Simulation summary

RPBE//rev-vdW-DF2 predicts that SiH<sub>4</sub> on Ni-terminated δ-Ni<sub>2</sub>Si(100), axes b < a < c (remark: the same calculation in rev-vdW-DF2 missed its lab check) has an adsorption energy (negative if bound) of -1.10 eV.
r²SCAN + Landauer transport predicts that Mo solute at the (10-12)[1-210] STGB in hcp Ru (dopant on Ru site, 2.92 dopant atoms/nm²) (remark: this method missed its lab check on pure metals' clean boundaries; may not be converged) has a specific resistance added to the clean boundary's of -0.006 fΩ m², a specific resistance of 0.538 fΩ m², a mean electron reflection probability of 48.4 % and a Landauer conductance per area of 0.8980 ×10¹⁵ S/m².
r²SCAN-D4//ωB97X-D3(BJ) predicts that the gas-phase dissociative electron attachment e⁻ + Ru(allyl)(CO)2 → Ru(CO)2⁻ + allyl (remark: not checked against measurements) has a thermochemical threshold energy at 0 K of 1.53 eV.
HISS gives interstitially incorporated H close to where the SiO<sub>2</sub> film meets the Si(001) substrate in model 2 (amorphous SiO<sub>2</sub> layer, 5.3 Å away from interface 1, bonded to 1 oxygen when the charge is +1 and to 1 silicon when it is -1) (remark: one site in one model; a metastable level in HSE06; its depth differs with its charge; the same calculation in HSE06 missed its lab check) a transition level above valence band of Si (0/-1) of 0.74 eV.
scalar-relativistic Hartree-Fock gives an isolated pair of neutral Zn and Sr atoms (lowest electronic state found, relative to the separate atoms) (remark: not checked against measurements) an interaction energy (2 Å apart) of 5.780 eV, an interaction energy (2.2 Å apart) of 3.625 eV, an interaction energy (2.4 Å apart) of 2.317 eV, an interaction energy (2.6 Å apart) of 1.549 eV, an interaction energy (2.8 Å apart) of 1.135 eV and an interaction energy (3 Å apart) of 0.752 eV.
r²SCAN+rVV10 predicts that Ca-substituted wurtzite ZnO (25% cation-site substitution) (zero stress, one Zn<sub>36</sub>Ca<sub>12</sub>O<sub>48</sub> special quasirandom structure (SQS)) has an effective coordination number of Zn of 4.0, a mean bond length of Zn of 1.978 Å, an effective coordination number of Ca of 4.1, a mean bond length of Ca of 2.220 Å, an effective coordination number of O of 3.7 and a mean bond length of O of 2.011 Å.
DFT (r2SCAN) predicts that an O atom (neighbours Ga at 1.83 Å (which has 5 O), Zn at 1.90 Å (4 O), Zn at 1.94 Å (4 O); 3.6 Å from the defect) at an O vacancy holding one H (charge +1; as H on metal; the missing O was bonded to 2 In and 2 Ga; nearest metals Ga at 1.9 Å, In at 2.2 Å, Ga at 2.6 Å, In at 2.8 Å and In at 3.5 Å) in a-InGaZnO<sub>4</sub> cooled at a rate of 270 × 10¹² K/s (remark: such values missed their lab check; a learned potential made the glass) has a quadrupole coupling C_Q of ¹⁷O of 4.49 MHz and a field-gradient asymmetry η of 0.63.
ωB97X-V gives an intermediate of the gas-phase reaction WCl5 + Si(NH2)4 → W(NHSi(NH2)3)Cl4 + HCl (doublet, whose only reacting bonds are the old H-N and the new W-N; second reactant: a molecular model of an amino group; surface modeled: silicon nitride) a total Hirshfeld charge on the first reactant's atoms of -0.41 e and a net spin population on the first reactant's atoms of 0.96.